a-InGaZnO4 (cooling rate 270 K/ps), O atom (of a hydroxyl; neighbours Ga at 1.87 Å (which has 4 O), In at 2.26 Å (6 O); H at 0.983 Å; 0.98 Å from the defect) at interstitial H (charge +1; as a hydroxyl; nearest metals Ga at 2.4 Å, Ga at 2.6 Å, In at 2.7 Å, In at 2.8 Å and Ga at 2.9 Å) by HSE06 ΔSCF on r²SCAN geometries (remark: a learned potential made the glass; without the cell's charged background, about 0.2 eV higher per unit of positive charge) → core-level O 1s binding-energy shift (relative to its element's mean in the defect-free film) 2.02 eV
amorphous Si3N4 surface with 4.3 NH2 and 4.3 NH groups per nm², O atom (in C5HF6O2, which has no bond to the surface; bonded to C; accepting an H bond from N; one of 2 alike) of reacted hexafluoroacetylacetone (enol) (split into C5HF6O2 (with no bond to the surface) and H (on N)), coverage 0.86 per nm² by HSE06 ΔSCF on r²SCAN+rVV10 geometries (remark: not checked against measurements; one small patch, and a learned potential made the glass; the surface is metastable, as it has a lower form; other products may be lower) → core-level O 1s binding-energy shift (relative to O bonded to C in gaseous Hhfac) -3.77 eV
amorphous indium zinc oxide with an atomic In:Zn ratio of 1:3, O atom (neighbours Zn at 1.89 Å (which has 4 O), Zn at 1.93 Å (4 O), Zn at 1.95 Å (4 O), Zn at 1.96 Å (4 O)), defect-free, quenched sample 4 by HSE06 ΔSCF on r²SCAN geometries (remark: not checked against measurements; a learned potential made the glass) → core-level O 1s binding-energy shift (relative to its element's mean in the defect-free film) -0.07 eV
amorphous In-Ga-Zn oxide (In:Ga:Zn = 1:3:2), O atom (neighbours Ga at 1.80 Å (which has 4 O), Ga at 1.83 Å (4 O), Ga at 2.01 Å (5 O); 2.87 Å from the defect) at an O vacancy holding two H (charge 0; as two H on metals; the missing O was bonded to 2 Ga and 1 Zn; nearest metals Ga at 1.9 Å, Ga at 2.0 Å, Zn at 2.2 Å, Ga at 3.1 Å and Ga at 3.2 Å) by r²SCAN ΔSCF (remark: not checked against measurements; a learned potential made the glass) → core-level O 1s binding-energy shift (relative to its element's mean in the defect-free film) -0.28 eV
amorphous multicomponent oxide with In, Ga and Zn cations in a mole ratio of 2:1:1, O atom (neighbours Ga at 1.94 Å (which has 5 O), Zn at 2.04 Å (4 O), Zn at 2.13 Å (4 O), In at 2.16 Å (4 O); 2.65 Å from the defect) at an O vacancy (charge 0; the missing O was bonded to 3 In and 1 Zn; nearest metals In at 1.8 Å, In at 2.0 Å, Zn at 2.1 Å, In at 2.6 Å and Ga at 3.3 Å) by LAK ΔSCF on r²SCAN geometries (remark: not checked against measurements; a learned potential made the glass) → core-level O 1s binding-energy shift (relative to its element's mean in the defect-free film) 0.22 eV
amorphous gallium zinc oxide with an atomic Ga:Zn ratio of 5:1, O atom (neighbours Ga at 1.81 Å (which has 4 O), Ga at 1.85 Å (4 O), Zn at 1.99 Å (4 O)), defect-free, quenched sample 2 by LAK ΔSCF on r²SCAN geometries (remark: not checked against measurements; a learned potential made the glass) → core-level O 1s binding-energy shift (relative to its element's mean in the defect-free film) 0.16 eV
α-cristobalite SiO2 (101) with silanol number αOH = 4.9 nm⁻² (single silanols), O atom (in C6H20HfN3O3Sn; bonded to Hf and Sn; accepting an H bond from O) of the adsorbed product of the step Sn-O-H* + Hf(NMe2)4 → Sn-O-Hf(NMe2)3* + HNMe2 (earlier: SnCl4 binds at O-H and loses Cl as HCl, then H2O replaces the grafted group's Cl with OH, releasing HCl (three times)), coverage 0.61 per nm² by HSE06 ΔSCF on r²SCAN+rVV10 geometries (remark: not checked against measurements; the product may have lower forms) → core-level O 1s binding-energy shift (relative to O bonded to 2 H in gaseous H2O) -4.02 eV
HfO2/SiO2 (IL)/Si(110), O atom (bonded to 2 Si at 1.59 Å with an angle of 146°; 1.9 Å into the amorphous SiO2 from the SiO2/HfO2 interface nearest the channel's upper face) in a stack by HSE06 ΔSCF (remark: atoms' shifts narrowly missed their lab check; one small model of the interface) → core-level O 1s binding-energy shift (relative to the mean line inside the amorphous SiO2 on the channel's upper face) 0.33 eV